First-principles data

Q: What does r²SCAN give for K2CdSnS4 (space group C2) (+0.8% uniaxial strain along [010])?
A: The d_max from K to its first coordination shell is 3.545 Å and the avg. transverse strain ε_T is -0.223 %.

Q: What does r²SCAN give for K1 O4 Ta1 Tl2 (space group Cm) (biaxial ε_∥ = -0.5%, (001) plane)?
A: The d_max from K to its first coordination shell is 2.746 Å and the out-of-plane strain ε_⊥ for the (001) orientation is 0.275 %.

Q: What does r²SCAN give for K2 Li1 Na1 S1 Se1 (space group Pmm2) (biaxial ε_∥ = -1%, (100) plane)?
A: The d_max from K to its first coordination shell is 3.476 Å and the out-of-plane strain ε_⊥ for the (100) orientation is 0.624 %.

Q: What does HSE06 give for RbKO2 (space group C2/c) (+1.5% uniaxial strain along [001])?
A: The d_max from K to its first coordination shell is 2.886 Å and the avg. transverse strain ε_T is -0.469 %.

Task: estimate the r²SCAN result for ordered Rb₀.₇₅K₀.₂₅I (space group Cmmm) (biaxial ε_∥ = -3%, (001) plane).
Answer: d_max from K to its first coordination shell 3.604 Å and out-of-plane strain ε_⊥ for the (001) orientation 2.537 %

Q: What does r²SCAN give for K2 Pt1 S2 (space group Cmc2₁) (at 4 GPa)?
A: The d_max from K to its first coordination shell is 4.061 Å and the relative volume change is -8.349 %.

Q: What does r²SCAN give for K1 Li1 O1 (space group Cmce)?
A: The d_max from K to its first coordination shell is 3.432 Å.

Task: estimate the r²SCAN result for K2 Rb2 S1 Se1 (space group Pmn2₁) (biaxial ε_∥ = +0.5%, (010) plane).
Answer: d_max from K to its first coordination shell 3.310 Å and out-of-plane strain ε_⊥ for the (010) orientation -0.452 %